DFT results

Crystal, Case, Method, Remark, Result
α-AlF3(01-12) decorated with a single added AlF3 unit, "reaction Al* + 3 F* → AlF3(g) at the added Al atom (originally bonded to 5 F), surface unit cell of 1.92 nm²", rev-vdW-DF2//r2SCAN+rVV10, not checked against measurements, desorption energy of the etch product 2.85 eV
amorphous In-Ga-Zn oxide (In:Ga:Zn = 1:1:2), "Ga atom (bonded to 4 O; 3.88 Å from the defect) at interstitial H (charge +1; as a hydroxyl; nearest metals In at 2.5 Å, Zn at 2.5 Å, Zn at 2.5 Å, Ga at 2.9 Å and In at 3.2 Å)", LAK on r2SCAN geometries, such values missed their lab check; a learned potential made the glass, quadrupole coupling C_Q of ⁷¹Ga -14.9 MHz
HfO2 in the polar orthorhombic Pca2_1 structure with La replacing 6.25% of the cations and O vacancies on 1.56% (compensating) and 3.12% (uncompensated) of the O sites, "σ = 0, single SQS configuration, Hf30La2O61", r2SCAN+rVV10, not checked against measurements, theoretical band gap (counting any defect levels) 0.68 eV
underdense amorphous InGaZnO4 of density 5.24 g/cm³, "O atom (neighbours Zn at 1.90 Å (which has 4 O), In at 2.04 Å (4 O), In at 2.15 Å (5 O); 2.36 Å from the defect) at an O vacancy holding one H (charge 0; as H on metal; the missing O was bonded to 2 In and 1 Zn; nearest metals In at 1.8 Å, In at 1.9 Å, Zn at 2.2 Å, Zn at 2.5 Å and In at 3.5 Å)", HSE06 on r2SCAN geometries, not checked against measurements; a learned potential made the glass; this form is never the stable one in HSE06, isotropic ¹⁷O hyperfine coupling -40.1 MHz; principal ¹⁷O hyperfine value (smallest in size) -23.6 MHz; principal ¹⁷O hyperfine value (middle in size) -23.9 MHz; principal ¹⁷O hyperfine value (largest in size) -72.9 MHz
bond scission of adsorbed H2O2 that gives OOH* and H* on tungsten (110), -, r2SCAN+rVV10//rev-vdW-DF2, "the same calculation in rev-vdW-DF2 missed its lab check; probably too high; only an estimate, as no saddle converged; a reactant or product has no intact minimum", energy of the transition state relative to the gas-phase reactant -1.65 eV
"cleavage of bromine from surface-bound TaBr5, with TaBr4 and Br both staying adsorbed, on TaSi2(10-12) terminated by silicon", -, harmonic transition-state theory on r2SCAN+rVV10//rev-vdW-DF2, the same calculation in rev-vdW-DF2 missed its lab check on barriers, "log10 of the forward rate constant in s⁻¹ (200 °C) 10.2; log10 of the forward rate constant in s⁻¹ (300 °C) 10.6; log10 of the forward rate constant in s⁻¹ (400 °C) 10.9; log10 of the backward rate constant in s⁻¹ (300 °C, per site at unit coverages) 1.6; log10 of the reaction probability per collision from the gas (300 °C) 0.0"
m-hafnium(IV) oxide, "O-site Br, 3-coordinate O site, mean O–Hf bond length 2.08 Å, spin-only moments 0 μB (charge +3) and 1 μB (charge +2)", HISS, "it has rearranged away from the named sites; a lower electronic state was found; one charge is never the lowest (negative U); the host also self-traps holes; such barriers missed their lab check, and real ones can be far lower", classical capture barrier from the configuration-coordinate curves (hole capture at charge +2) 0.16 eV; Marcus capture barrier (hole capture at charge +2) 0.15 eV
Si(100)-(2×1):F with one F per dimer atom, "etch step (*Si)2(*SiF)SiF + MeOH(g) → (*Si)2(*SiF)Si(OCH3) + HF(g) (MeOH replacing F), 1.18 nm² supercell", r2SCAN+rVV10, "its k-points omit Γ, so the gap may be too wide", "lowest unoccupied level of the slab (after the step, with any gaseous product gone, relative to vacuum) -4.83 eV"
gaseous OtBu, name: tert-butoxyl radical, CCSD(T)//ωB97X-D3(BJ), -, adiabatic electron affinity 1.89 eV
"Si dangling bond (backed by one Ge, one O and one Si) with Sb in place of the Si near the interface of HfO2/SiO2 on Si0.75Ge0.25(001) strained to Si", "0.6 Å below interface 1 on the Si0.75Ge0.25 side, top SiO2/Si0.75Ge0.25(001) interface", HSE06, one site in one model; shallow levels aren't counted, stable charge across the gap of Si0.75Ge0.25 0.00 e
cubic diamond (carbon), "Ru on a lattice site, overall spin moment 1 μB when the defect charge is +1, 0 μB when it is 0", HSE06, such energies were too low in their lab check, vertical emission energy if radiative (electron capture at charge +1) 5.14 eV; vertical photoionization energy (electron release from charge 0) 5.26 eV; vertical photoionization energy (hole release from charge +1) 0.15 eV
gas-phase DEA reaction SiFClBrI + e⁻ → SiFClI⁻ + Br, -, PBE0-D3(BJ)//ωB97X-D3(BJ), not checked against measurements, thermochemical threshold energy at 0 K 0.97 eV